compound	symmetry	case	functional	remark	result
SnSb4Se8	F-43m, no. 216	-	r2SCAN+rVV10	-	shear modulus 5 GPa; Young's modulus 13 GPa
GdCoIn5	P4/mmm, no. 123	-	DFT-r2SCAN	-	bulk modulus 72 GPa
MgCd7Be8O16	I-4, no. 82	-	r2SCANh	-	calculated band gap 2.94 eV
Sc2Nb3Si3	P6_3/mcm, no. 193	-	DFT-r2SCAN	-	formation energy -0.56 eV/atom
NiPt2	I4/mmm, no. 139	-	DFT-r2SCAN	-	largest atomic moment 1.08 μB; magnetisation 0.47 T; size of the spin polarisation at Fermi level 50 %; lead of parallel spins over the best other order 10 meV per magnetic atom
MgRu2O6	P4_2/mnm, no. 136	Be_i	DFT-r2SCAN	-	volume that one added Be atom takes up 3.5 Å³; change of the cell's net moment with one Be atom added 1.67 μB
Pt2Si3 (10-12) surface	P6_3/mmc, no. 194	-	DFT-r2SCAN	perhaps lowered by a distortion	surface energy 1.21 J/m2
MgNiSnO4	P4_122, no. 91	-	DFT-r2SCAN	-	largest atomic moment 1.65 μB; magnetisation 0.00 T; lead of parallel spins over the best other order -4 meV per magnetic atom
RuPS	P2_1/c, no. 14	-	DFT-HSE06	-	calculated band gap 2.14 eV
V8C7	P4_332, no. 212	B at infinite dilution	DFT-r2SCAN	-	heat of solution of B on C's site 0.32 eV; heat of solution of B on C's site at saturation 0.94 eV; change of volume by one atom of B on C's site 1.4 Å³
Ca3GeN3	R-3	-	DFT-HSE06	-	calculated least direct gap 1.66 eV; calculated band gap with spin-orbit coupling 1.25 eV
Co15B16As	Cm	-	DFT-r2SCAN	-	volume 7.8 Å³/atom